* freestanding (100)-oriented Hf0.5Zr0.5O2 thin film 6 cation layers thick, cut from the ferroelectric orthorhombic Pca2_1 phase, polar c axis, alternating Hf and Zr planes, 1 O adsorbed as peroxide on each surface per 26 Å² cell: r2SCAN+rVV10 (remark: not checked against measurements) surface stress along the cell's 5.04 Å edge (positive if tensile) 0.96 N/m, surface stress perpendicular to the cell's 5.04 Å edge (positive if tensile) 0.96 N/m, magnitude of the shear surface stress along the cell's 5.04 Å edge 5.30 N/m
* antipolar Pbca HfO2 (100) slab in vacuum (6 cation layers), Miller indices referred to a 10.0 × 5.2 × 5.0 Å cell, clean surface: r2SCAN+rVV10 (remark: not checked against measurements) surface stress along the cell's 5.04 Å edge (positive if tensile) -2.30 N/m, surface stress perpendicular to the cell's 5.04 Å edge (positive if tensile) 0.79 N/m, magnitude of the shear surface stress along the cell's 5.04 Å edge 0.00 N/m